CoO8PbS2 (C2/m) / r2SCAN+U / NN S–O separation 1.45 Å / NN Co–O separation 2.05 Å / NN Pb–O separation 2.60 Å
AsBi2Te6Tl3 (C2/m) / r2SCAN+rVV10 / n(Tl 6s) per atom summed over filled states 1.9 / mean energy of the filled thallium 6s states measured from the valence band edge -5.15 eV / n(Tl 6p) per atom summed over filled states 1.2 / mean energy of the filled thallium 6p states measured from the valence band edge -4.06 eV / n(Bi 6s) per atom summed over filled states 2.0 / mean energy of the filled bismuth 6s states measured from the valence band edge -10.87 eV
AuCuSc2Sn2 (Pm) / r2SCAN / Sc 3d PDOS at E_F (states/eV/Sc atom) 0.21 / Cu 3d PDOS at E_F (states/eV/Cu atom) 0.013 / Au 5d PDOS at E_F (states/eV/Au atom) 0.010 / Sn 5s PDOS at E_F (states/eV/Sn atom) 0.001 / Sn 5p PDOS at E_F (states/eV/Sn atom) 0.049
Br6Co7O12Te4 (C2/c) / r2SCAN+U / NN Te–O separation 1.86 Å / NN Co–O separation 1.96 Å / NN Co–Br separation 2.55 Å
AgCl6CoRb (C2) / r2SCAN+U+rVV10 / NN Co–Cl separation 2.43 Å / NN Ag–Cl separation 2.49 Å / NN Rb–Cl separation 3.22 Å
ErCoSi2 (Cmcm) / r2SCAN / Re(ε) at 633 nm 0.99 / imaginary relative permittivity (2nk) at 633 nm 11
F2Sn (P-3m1) / r2SCAN+rVV10 / mean Bader effective charge Q_B of Sn 1.62 e / mean Bader effective charge Q_B of F -0.81 e
CrUOSe2 (C2/m) / r2SCAN / formation enthalpy -1.9 eV per atom
NiZn3 (Pm-3m) / r2SCAN / calculated energy band gap 0.0 eV
Zr4Cr2Ge5 (Ibam) / r2SCAN / n(Zr 4d) per atom summed over filled states 3.1 / occupied Zr 4d band centre relative to E_F -2.40 eV / n(Cr 3d) per atom summed over filled states 5.0 / occupied Cr 3d band centre relative to E_F -2.39 eV / n(Ge 4s) per atom summed over filled states 1.4 / occupied Ge 4s band centre relative to E_F -9.17 eV
F2FrHO6S2 (C2/c) / r2SCAN / hull distance 0.0 meV atom⁻¹ / theoretical density 3.50 g/cm^3 / formation energy per atom including spin-orbit coupling -1.686 eV per atom
BaInLaO4 (P21/c) / r2SCAN / n-type DOS effective mass 0.41 m0 / CB effective density of states at 300 K 6.5e+18 cm⁻³ / energy separation to the next conduction band 0.69 eV / hole effective mass m_h* 1.8 m0 / m_h* (DOS) 2.4 m0 / effective DOS N_v (T = 300 K) 9.2e+19 cm⁻³
VFe2 (I4/mmm) / r2SCAN / NN V–Fe separation 2.52 Å
AgF4Mn (I41md) / r2SCAN+U / in-plane (ab) electron effective mass 2.9 m0 / electron effective mass m_e* along the c direction 4.4 m0
PS5Ti4 (C2/m) / r2SCAN / G 55.9 GPa / Young's modulus of elasticity 136 GPa / Poisson's ratio (μ) 0.22 / theoretical density 3.56 g/cm^3 / inverse volume compressibility 79.1 GPa / universal anisotropic index 0.51
Cd2HfNa3O6 (C2/m) / HSE06 / maximum absolute local magnetic moment on O (atomic-sphere integration) 0.18 μB
BaPtGa4 (Cmcm) / r2SCAN / Im ε_inter at ħω = 0.5 eV 89 / Im ε_inter at ħω = 0.75 eV 65 / Im ε_inter at ħω = 1 eV 45 / Im ε_inter at ħω = 1.25 eV 41 / Im ε_inter at ħω = 1.5 eV 33 / Im ε_inter at ħω = 2 eV 19
GaMo2Ti (Ama2) / r2SCAN / Re(ε) at 633 nm 2.5 / imaginary relative permittivity (2nk) at 633 nm 30
Ag2In9La3 (Immm) / r2SCAN / n(La 5d) per atom summed over filled states 2.2 / occupied La 5d band centre relative to E_F -2.01 eV / n(La 4f) per atom summed over filled states 0.1 / occupied La 4f band centre relative to E_F -1.46 eV / n(Ag 4d) per atom summed over filled states 9.7 / occupied Ag 4d band centre relative to E_F -5.27 eV
TiCuZn6 (Amm2) / r2SCAN / minimum Zn–Zn interatomic distance 2.56 Å / NN Cu–Zn separation 2.62 Å / NN Ti–Zn separation 2.64 Å
FeMn2 (P-62m) / r2SCAN / μ_0M 2.82 T / P(E_F) -13 %
Co4YZr (F-43m) / r2SCAN / Im ε_inter at ħω = 0.5 eV 44 / Im ε_inter at ħω = 0.75 eV 43 / Im ε_inter at ħω = 1 eV 54 / Im ε_inter at ħω = 1.25 eV 39 / Im ε_inter at ħω = 1.5 eV 39 / Im ε_inter at ħω = 2 eV 31
In2MgNi (Cmcm) / r2SCAN / plasma energy 5.42 eV / r.m.s. Fermi speed 7.97 ×10⁵ m/s / resistivity–mean free path product (ρλ) 14.0 ×10⁻¹⁶ Ω m² / lowest free-carrier plasma energy 4.41 eV / largest intraband plasma frequency 6.18 eV / resistivity × MFP along the best axis 11.2 ×10⁻¹⁶ Ω m²
LiNaO3Pu (P21/m) / r2SCAN shifted to the HSE06 gap / optical absorption edge at 1 μm⁻¹ (direct transitions only) 2.83 eV / calculated energy difference ΔE (absorption onset minus band gap) 0.20 eV / optical absorption edge at 10 μm⁻¹ (direct transitions only) 2.86 eV / direct optical absorption coefficient α at λ = 589 nm 0.00 per μm / ideal PCE at 0.5 μm absorber thickness (direct transitions only) 6.1 %